Within r2SCAN meta-GGA, gallium-doped tetragonal ZrO2 (space group P42/nmc) with Ga on 6.25% of its cation sites and compensating vacancies on 1.56% of its O sites (clamped to the polar phase's (111) plane at -3% biaxial strain, in its own lowest orientation, one quasi-random Zr30Ga2O63 cell) (remark: not checked against measurements; the tetragonal cell has distorted in this method) is found to have a longest edge of the pseudocubic cell of 5.296 Å. tetragonal (P42/nmc) HfO2 with uncompensated vacancies on 3.12% of the O sites (clamped to the polar phase's (001) plane at -2% biaxial strain, in its own lowest orientation, Hf32O62 cell) was studied in r2SCAN meta-GGA (remark: not checked against measurements; the tetragonal cell has distorted in this method), where its longest edge of the pseudocubic cell equals 5.241 Å.